DFT results

Crystal; Space group; Theory; Volume [Å³ per atom]
WAs; Pnma; MS-PBEl; 16.0